amorphous SiO₂ with a surface OH density of 4.1 nm⁻², surface O atom (bonded to Si, and to Zr of the adsorbate; 0.4 Å below the adsorbate-free surface's top heavy atom) beside reacted Zr(NEtMe)4 (turned into C12H34N4Zr (with H2 from the slab, on O)), surface coverage 0.69 nm⁻² / r²SCAN on r²SCAN+rVV10 geometries (remark: one small patch, and a learned potential made the glass; the surface is metastable, as it has a lower form; other products may be lower) / ground-state QTAIM charge of O: -1.48 e / Bader charge of O with the core hole (hole charge included): -0.85 e
corundum (alumina), pair made of an O self-interstitial and H in an interstitial position, net charge -1 e / r2SCAN / q_Bader(O) for one atom 0.8 Å from the defect center: -1.57 e / q_Bader(Al) for one atom 1.4 Å from the defect center: 2.50 e / q_Bader(O) for one atom 1.4 Å from the defect center: -1.65 e / q_Bader(Al) for one atom 1.7 Å from the defect center: 2.52 e / q_Bader(O) for one atom 2.4 Å from the defect center: -1.67 e / q_Bader(Al) for one atom 2.4 Å from the defect center: 2.51 e
bare m-HfO₂(001) surface, O atom (in OH; bonded to H, and to 2 Hf of the surface) of reacted acetic acid (split into C2H3O (on Hf and O) and OH (on Hf)), surface coverage 0.95 nm⁻² / r²SCAN on r²SCAN+rVV10 geometries (remark: the surface is metastable, as it has a lower form; other products may be lower) / ground-state QTAIM charge of O: -1.27 e / Bader charge of O with the core hole (hole charge included): -0.80 e / adsorbate Bader electron gain in the core-hole state (overstates charge transfer): 0.29
monoclinic zirconia (space group P2₁/c, no. 14), substitutional Sb on the Zr site, charge +1, atom: O with 3 Zr at 2.10 to 2.18 Å and 1 Sb at 2.62 Å, 2.6 Å from the defect / r2SCAN / O Bader charge q (ground state): -1.32 e / change in O Bader charge relative to the perfect crystal: 0.04 e